AlGaP$_2$ in No. 115 / PBEsol on HSE06 bands+SOC (remark: doubtful) / electron mobility in the ab plane at 300 K: 184.2 cm² V⁻¹ s⁻¹ / c-axis hole mobility at 300 K: 128.5 cm² V⁻¹ s⁻¹
Al$_2$PAs in No. 115 / PBEsol on HSE06 bands+SOC (remark: doubtful) / electron mobility in the ab plane at 300 K: 530.1 cm² V⁻¹ s⁻¹ / mean mobility of electrons parallel to the strained plane at T = 300 K: 530.1 cm² V⁻¹ s⁻¹ / 300 K hole mobility μ$_p$, avg. over crystal directions: 149.0 cm² V⁻¹ s⁻¹ / c-axis hole mobility at 300 K: 134.0 cm² V⁻¹ s⁻¹ / hole drift mobility perpendicular to the plane of strain (T = 300 K): 134.0 cm² V⁻¹ s⁻¹